Simulation summary

an isolated pair of neutral Be and V atoms, lowest electronic state found, relative to the separate atoms by scalar-relativistic r2SCAN (remark: not checked against measurements; r2SCAN's free V atom has a configuration that isn't the lowest in CCSD(T)) → interatomic potential energy U(r) at r = 0.6 Å 144.5 eV, interatomic potential energy U(r) at r = 0.7 Å 86.41 eV, interatomic potential energy U(r) at r = 0.8 Å 51.05 eV, interatomic potential energy U(r) at r = 0.9 Å 30.33 eV, interatomic potential energy U(r) at r = 1 Å 18.55 eV, interatomic potential energy U(r) at r = 1.1 Å 11.96 eV
gaseous HfCl4(AsH3), name: (arsine)tetrachlorohafnium by B2GP-PLYP-D3(BJ)//ωB97X-D3(BJ) (remark: not checked against measurements) → VIE 10.36 eV, adiabatic IP 9.56 eV, vertical electron affinity (VEA) 0.49 eV, AEA 0.99 eV, vertical detachment energy of the anion 1.74 eV
the reactant complex of the gas-phase abstraction Pt(acac)2 + H → Pt(CH3C(O)CHC(CH2)O)(acac) + H2, doublet; acac: acetylacetonate by ωB97M-V//ωB97X-D3(BJ) (remark: not checked against measurements) → enthalpy relative to the separated reactants at 298 K -47.5 kJ/mol
gas-phase dissociative electron attachment e⁻ + AsHMe → AsMe⁻ + H by r2SCAN-D4//ωB97X-D3(BJ) (remark: not checked against measurements) → minimum energy thermochemically required for the reaction at 0 K 2.18 eV
amorphous InGaZnO4, In atom (neighbours O at 2.09, 2.09, 2.14 and 2.30 Å; H at 1.84 Å; nearest metal Ga at 3.14 Å; 1.84 Å from the defect) at an O vacancy holding one H (charge -1; as H on metal; the missing O was bonded to 1 In, 2 Ga and 1 Zn; nearest metals Ga at 2.0 Å, Zn at 2.0 Å, Ga at 2.2 Å, In at 2.4 Å and Zn at 3.3 Å) by LAK ΔSCF on r2SCAN geometries (remark: not checked against measurements; a learned potential made the glass; it may ionize in a larger cell; metals trap two of the electrons, and in HSE06 such forms are almost never as stable as charge +1; without the cell's charged background, about 0.2 eV higher per unit of positive charge) → In 3d BE shift vs. mean In BE of the defect-free film -0.46 eV
one Mg atom on free-standing monolayer 1H-MoSe2 with one Se vacancy in the upper face, at the transition state for passing through by r2SCAN+rVV10 (remark: the spin state depends on the k-mesh) → Mg magnetic moment (Hirshfeld) 0.06 Bohr magnetons, net spin moment 0 Bohr magnetons
anatase (TiO2), Y_Ti defect, charge +1, spin 1, about D2d symmetry, nucleus: Y with 6 O at 2.14 to 2.33 Å, part of the defect, 2.33 Å from the atom with the most spin by PBEsol on HSE06 geometries (remark: a lower, rearranged state exists; the isotropic part lacks core polarization) → isotropic part of the ⁸⁹Y hyperfine tensor 4.15 MHz, ⁸⁹Y dipolar hyperfine coupling constant T (A∥ = A_iso + 2T) 0.26 MHz
SiF2(OSiH3)2 + NH2OH reaction yielding SiF2(ONH2)(OSiH3) + SiH3(OH) in water, in pure water, 1 M undissociated molecules, continuum solvation only by DLPNO-CCSD(T)/CBS//B3LYP-D4 plus ωB97M-V/SMD solvation (remark: checked against only a few measurements) → ΔG at 25 °C 23.5 kJ/mol
amorphous In-Ga-O with In:Ga = 1:5, O atom (bonded to 3 Ga at 1.86 to 1.89 Å), quenched structure 2, no defects by r2SCAN with semicore states (remark: such values missed their lab check; a learned potential made the glass) → NQCC C_Q for ¹⁷O 5.01 MHz
gas-phase protolysis Pt(MeCp)(CH3)3 + HCOOH → Pt(HCOO)(CH3)3 + MeCpH, MeCpH: 1-methylcyclopentadiene by transition-state theory with Eckart tunneling on ωB97M-V//ωB97X-D3(BJ) (remark: this method missed its lab check on rates) → log₁₀[k∞(100 °C)/(cm³ molec⁻¹ s⁻¹)] -26.0, log₁₀[k∞(200 °C)/(cm³ molec⁻¹ s⁻¹)] -23.9, log₁₀[k∞(300 °C)/(cm³ molec⁻¹ s⁻¹)] -22.4, log₁₀[k∞(400 °C)/(cm³ molec⁻¹ s⁻¹)] -21.3
N_O in amorphous In-Ga-Zn-O (In:Ga:Zn = 2:1:1), O site with d(O–Zn) = 1.94 Å and d(O–In) = 2.12, 2.14, 2.19 Å in the defect-free cell, εF at CBM, μ = ½E(N2) and ½E(O2) by DD-PBE0 (remark: a learned potential made the glass; not checked against measurements, and a related check on crystals missed; one site in one model) → formation energy at charge +1 6.09 eV, formation energy at charge -1 3.59 eV
aqueous reaction Si(NH2)2F-NHSiH3 + OH⁻ (Si–N scission, SiN_x cluster model), 1 M etchant, 2 more waters treated explicitly, associative channel by PBE0-D3(BJ)/SMD//B3LYP-D4 (remark: this method missed its lab check; the change with temperature is unreliable; ωB97M-V's Si-N barriers are far below those from measured etch rates) → log10(k_Eyring/s⁻¹) per bond at 80 °C with 1 mol/L etchant 3.4